DFT results

MGGAC run on Bi3SbS2Te4 (#160), ε_biax = -3.6% in the (0001) plane finished: computed bandgap = 1.12 eV